DFT results

Calculations on C at an interstitial site (Cᵢ) in 2H-tungsten(IV) selenide [P6₃/mmc] with G0W0@r2SCAN + r2SCAN+rVV10 relaxation energies (remark: a lower state may be missing; a charge may not be stable; not converged with the cell's size; not checked against measurements) yield an ε(+/0) − Ev of -0.07 eV. Calculations on a substitutional Cu dopant (Cu_Si) in diamond cubic elemental silicon [Fd3̄m] (in its lowest form at each charge) with r²SCAN (remark: the spin is unsure) yield an acceptor ionization energy (0/-) of 0.30 eV, a pressure coefficient of ε(0/-1) − EV of -5 meV/GPa and a shift per unit pressure of the (0/-1) trap depth measured from the conduction band edge, EC − ET of -13 meV/GPa. Experimentally, Si (Fd-3m) has a defect level above the valence band of 0.49 eV (for Cu, deep acceptor). With DD-r2SCAN, we obtain for a Si vacancy (V_Si) in beta-carborundum (net spin 1 μB at charge +1 and 0 μB at charge 0) (remark: the same atoms are lower as another defect; may be a broken-symmetry spin state; the spin is unsure) an ε(+/0) − Ev of 0.08 eV and a donor ionization energy (+/0) of 2.53 eV. With G0W0@r2SCAN + r2SCAN relaxation energies, we obtain for Pd on the Zr site (Pd_Zr) in polar orthorhombic zirconium oxide (remark: less sure for a partly filled d or f shell; a lower state may be missing; the carriers may be the host's own; a charge may not be stable; the host's gap may be too narrow; not converged with the cell's size; not checked against measurements) an ε(2+/+) − Ev of 0.24 eV. With r2SCAN with HSE06 band edges, we obtain for B at an interstitial site (Bᵢ) in YAG (yttrium aluminium garnet) (remark: a lower state may be missing; the host's gap may be too narrow) an ε(+/0) − Ev of 5.31 eV, a donor ionization energy (+/0) of 0.94 eV, an acceptor ionization energy (0/-) of 5.60 eV and an Ec − ε(0/-) of 0.65 eV. With DD-RSH-CAM, we obtain for Na on Mo's site in 2H-MoS2 [P63/mmc] (remark: a lower state may be missing) an ε(-/2-) − Ev of 0.89 eV and an Ec − ε(-/2-) of 0.57 eV. Calculations on Ag on the Ga site (Ag_Ga) in IGZO [R3m] with HSE (remark: less sure for a partly filled d or f shell; the host's gap may be too narrow) yield an acceptor ionization energy (0/-) of 1.74 eV and an Ec − ε(0/-) of 1.30 eV. With r²SCAN, we obtain for O on N's site next to Si on N's site in beta-Si3N4 [P63/m] (in its lowest form at each charge) (remark: not checked against measurements) an acceptor ionization energy (0/-) of 3.26 eV, a pressure coefficient of ε(0/-1) − EV of 37 meV/GPa and a shift per unit pressure of the (0/-1) trap depth measured from the conduction band edge, EC − ET of -23 meV/GPa. Calculations on Br on the Se site (Br_Se) in 2H-molybdenum(IV) selenide with r2SCAN+rVV10 with HSE06 band edges (remark: a charge may not be stable; this method missed its lab check) yield an acceptor ionization energy (0/-) of 1.32 eV and an Ec − ε(0/-) of 0.07 eV. With DD-RSH-CAM + a hydrogenic model with r2SCAN's band mass, we obtain for Ta at an interstitial site (Taᵢ) in galena (lead sulphide) (remark: a lower state may be missing; spin-orbit coupling matters here, and is left out; less sure for a partly filled d or f shell; this method missed its lab check) an ε(+/0) − Ev of 0.59 eV and a donor ionization energy (+/0) of 0.00 eV. With G0W0@r2SCAN + r2SCAN relaxation energies, we obtain for Ir on the Hf site (Ir_Hf) in ferroelectric orthorhombic hafnium dioxide (remark: spin-orbit coupling matters here, and is left out; less sure for a partly filled d or f shell; the host's gap may be too narrow; not converged with the cell's size; not checked against measurements) an acceptor ionization energy (0/-) of 2.71 eV and an ε(-/3-) − Ev of 4.22 eV. With r2SCAN with HSE06 band edges + a hydrogenic model with r2SCAN's band mass, we obtain for Mg at an interstitial site (Mgᵢ) in α-gallia [R3̄c] (remark: a lower state may be missing; the host's gap may be too narrow) an ε(2+/+) − Ev of 4.57 eV, an Ec − ε(2+/+) of 0.07 eV, an ε(+/0) − Ev of 4.62 eV and a donor ionization energy (+/0) of 0.02 eV.